First-principles data

NbAu2 [P6/mmm, No. 191], Cd on the Au site, 1 in 18 / PBEsol+DMFT / largest lasting moment of a d shell in the paramagnet 0.175 μB / largest instantaneous moment of a d shell 1.786 μB
H4NF-III / HSE06+BSE / binding energy of the lowest direct exciton 1.143 eV / energy of the lowest bright exciton 7.537 eV / refractive index at 589 nm with excitons 1.595; vs experiment: H4NF (solid, P63mc): refractive index = 1.315 (at 589 nm)
Ca3Cu2Mn2Sb4 [P-3m1], neutral Sb vacancy (3-fold site), 33-atom cell, from the pure elements / MACE-MPA-0 (machine-learned potential) / formation energy 3.2 eV
ScZrCoGe2 [C2/m, No. 12] / LDA (remark: doubtful: it includes the strain energy of another functional's geometry) / formation energy -0.9 eV/atom
SrFeB [P4/nmm, No. 129] / optB88-vdW / net magnetic moment 0.2 μB/atom
Y5RuIr4 [P4/mmm], (101) surface, 13.3 Å film / MACE-MPA-0 (machine-learned potential) / surface energy 1.8 J/m2
TiTaCN [R3m] / BEEF-vdW (remark: doubtful: it includes the strain energy of another functional's geometry) / formation energy -1.1 eV/atom
CoPt (110) [P4/nmm, No. 129], 7.6 Å film / HSE06 (remark: doubtful: it includes the strain energy of another functional's geometry) / surface energy 1.4 J/m2
Ru4PdSi5 [P4/mmm], (110) surface, 8.3 Å film / HSE06 / computed band gap 0.0 eV
V3Mn2Al2 (10-11) [R-3m, No. 166], 3.5 Å film / PBEsol / net magnetic moment 1.0 μB/atom
WMo [P4/nmm], (100) surface, 6.7 Å film / HSE12s / work function 4.9 eV
Hf3TiC2N2 [C2/m], neutral Hf vacancy (site 3 of 4), 48-atom cell / PBEsol / density of states within about 0.4 eV of the Fermi level 0.234 states/eV per atom